Compound  Case  Method  Remark  Result
In-site W with added H close to the a-HfO2/a-In3GaZn2O8 interface  distance from interface 1 into the amorphous In3GaZn2O8: 1.3 Å  DFT-HSE06  one site in one model; its depth differs with its charge; this method missed its lab check  isotropic W-183 hyperfine coupling of the atom with the most spin (charge state +3) -4.0 MHz
a Se vacancy with added 2 H near the interface of amorphous HfO2 on monolayer WSe2  1.6 Å into the monolayer WSe2 from interface 1  HSE06+D3(BJ)  one site in one model; this method missed its lab check  isotropic W-183 hyperfine coupling of the atom with the most spin (charge state -3) -37.5 MHz
tungsten on gallium's site with extra hydrogen near the interface of amorphous SiO2 on amorphous InGaZnO4, model 2  distance from interface 1 into the amorphous InGaZnO4: 2.5 Å  DFT-HSE06  one site in one model; the passivant doesn't stay bonded at the defect; its depth differs with its charge; this method missed its lab check  isotropic W-183 hyperfine coupling of the atom with the most spin (charge state +1) -89.0 MHz
W on Ga's site with added H near the interface of amorphous HfO2 on amorphous InGa3Zn2O8  1.5 Å into the amorphous InGa3Zn2O8 from interface 1  DFT-HSE06  one site in one model; this method missed its lab check  isotropic W-183 hyperfine coupling of the atom with the most spin (charge state +3) -155.1 MHz